Calculated properties

## low-density a-InGaZnO₄ (ρ = 5.53 g/cm³), O atom (neighbours Ga at 1.83 Å (which has 4 O), Zn at 1.98 Å (4 O), Zn at 1.99 Å (4 O), In at 2.35 Å (6 O); 3.59 Å from the defect) at an O vacancy holding one H (charge 0; as H on metal; the missing O was bonded to 1 Ga and 2 Zn; nearest metals Zn at 1.6 Å, Zn at 1.8 Å, Ga at 2.2 Å, Zn at 3.3 Å and Ga at 3.3 Å)
LAK on r²SCAN geometries results
remark: not checked against measurements; a learned potential made the glass; this form is never the stable one in HSE06
oxygen-17 isotropic hyperfine coupling (HFC): -48.1 MHz
smallest-magnitude ¹⁷O A-tensor principal component: -40.1 MHz
¹⁷O hyperfine tensor eigenvalue of second-largest magnitude: -40.6 MHz
principal value of A(¹⁷O) with the largest magnitude: -63.6 MHz

## a-Ga-Zn-O (cation ratio Ga:Zn = 1:5), O atom (neighbours Ga at 1.81 Å (which has 4 O), Ga at 1.86 Å (3 O), Zn at 1.98 Å (4 O); 3.56 Å from the defect) at an O vacancy holding one H (charge 0; as H on metal; the missing O was bonded to 1 Ga and 3 Zn; nearest metals Zn at 1.6 Å, Ga at 1.9 Å, Zn at 2.3 Å, Zn at 2.3 Å and Ga at 3.2 Å)
LAK on r²SCAN geometries results
remark: not checked against measurements; a learned potential made the glass; it may ionize in a larger cell; this form is never the stable one in HSE06
oxygen-17 isotropic hyperfine coupling (HFC): -66.3 MHz
smallest-magnitude ¹⁷O A-tensor principal component: -56.3 MHz
¹⁷O hyperfine tensor eigenvalue of second-largest magnitude: -56.9 MHz
principal value of A(¹⁷O) with the largest magnitude: -85.7 MHz